## hexagonal TaSi2 (space group P6_222, #180), unsupported Ø 0.45 nm nanowire with [10-10] axial orientation, made, modeled as a periodic Ta3Si6 cell of 9 atoms
PBEsol on rescaled r2SCAN geometries results
remark: partly reconstructed from the ideal cut
electronic density of states at the Fermi energy, N(EF): 0.638 states/(eV atom)

## trigonal Cu2Al3 (space group P-3m1, #164), freestanding 2 nm (0001) film, 20 atomic layers, Al termination top and bottom, bulk-truncated d12(Al–Cu) = 0.95 Å
r2SCAN results
remark: magnetic here, unlike the bulk, perhaps spuriously; another spin state competes
electronic density of states at the Fermi energy, N(EF): 0.254 states/(eV atom)